First-principles data

GGA-PBEsol predicts that the yttrium scandium nitride YScN₂ (C2/m, No. 12) has an incompressibility of 187 GPa.

PET-OMat-S (machine-learned potential) predicts that the indium gold copper antimonide InAuCuSb (P3m1, No. 156) has an elastic constant C44 of 32.22 GPa, a Hill-averaged Poisson ratio of 0.371, a longitudinal sound speed in the polycrystalline material of 3.349 km s⁻¹, a speed of sound (shear waves, polycrystal) of 1.516 km s⁻¹ and a θD from the mean sound velocity of 183.8 K.

r²SCAN gives a substitutional C impurity at the N site in tantalum niobium nitride TaNb₂N₃ (R32, No. 155) (-1% (0001) epitaxial strain, dopant fraction 1/12) a calculated HOMO-LUMO energy gap ΔEHL of 0.000 eV.

LDA gives the (11-20) surface of InGaAl3As5 (R3m) (4.1 Å film) a conduction band minimum below the vacuum level of 3.91 eV.

GGA-PBEsol predicts that InAl2N3 (P63mc) has a unit cell dimension a of 3.240 Å and a unit-cell parameter c of 15.92 Å.

PET-OMAD-S+D3(BJ) (machine-learned potential) predicts that a neutral Se vacancy (site 5 of 5) in Bi6TeSe5 (P3m1) (36-atom cell, from the pure elements) has an E_form of 1.51 eV.

GGA-PBE gives ScTaB4 (Pmmm) a unit cell dimension a of 3.100 Å, a cell parameter along the b axis of 3.395 Å and a unit-cell parameter c of 5.383 Å.

GGA-PBEsol gives the (110) face of Fe-Ni compound FeNi₂ (Pmmm, No. 47) (film thickness 8.1 Å) a surface energy σ of 2.35 J/m².

SevenNet-0 (machine-learned potential) gives a LaCuSbO(100) slab (P4/nmm, No. 129) (film thickness 8.2 Å) a surface energy σ of 0.43 J/m².

GGA-PBE gives Sc₂Cd₂InGaC₄ (I4̄2m, No. 121) a hole conductivity effective mass (directional harmonic mean) of 0.980 m_0 and a highest Γ-point phonon frequency of the simulation cell of 507.0 1/cm.

PET-OMat-S+D3(BJ) (machine-learned potential) gives a sheet of VSn4S10 (C2/m) (1 layer) a formation energy of -0.50 eV atom⁻¹.

PET-MAD-S 1.6 (machine-learned potential) predicts that GeSnSTe (R3m) has a formation energy of -0.22 eV atom⁻¹.

MACE-MPA-0 (machine-learned potential) predicts that the platinum palladium silicide PtPdSi₂ (Pmc2₁, No. 26) has an incompressibility of 166 GPa.

PET-OMat-S (machine-learned potential) predicts that Rb₈SnGeS₈ (F4̄3m, No. 216) has a formation energy of -0.96 eV atom⁻¹.

GGA-PBEsol gives a substitutional N impurity at the C site in B1 NbC (with 6.25% nitrogen) a density of states N(E) averaged over approximately EF ± 0.4 eV of 0.354 states/eV per atom.

GGA-PBE predicts that Zr₆C₅N (P3̄1m, No. 162) (remark: doubtful: it includes the strain energy of another functional's geometry) has a formation energy referenced to the P63/mmc phases of ZrN and ZrC of 12.99 meV per atom.